Computed values

We ran r2SCAN+rVV10 on ordered Hg$_{0.5}$Cd$_{0.5}$Te (I$\bar{4}$2d) (T/K = 300) and found that its lattice thermal conductivity is 0.66 W/(m·K), its κ$_{lat}$ without phonon-isotope scattering is 0.67 W/(m·K), its κ$_{L}$ at 100 nm grain size is 0.50 W/(m·K), its thermal diffusivity α (lattice only) is 0.57 mm²/s, its constant-volume volumetric heat capacity ρc_v is 1.17 MJ/(m³ K) and its heat-capacity-weighted anharmonic phonon linewidth as a percentage of frequency is 5.8.
When α-Li$_{7}$N$_{4}$V (T/K = 300) is calculated with r2SCAN, the lattice thermal conductivity κ$_{L}$ in the a direction is 5.3 W/(m·K), the lattice thermal conductivity along the b axis is 5.3 W/(m·K) and the κ$_{lat}$ (c axis) is 6.6 W/(m·K).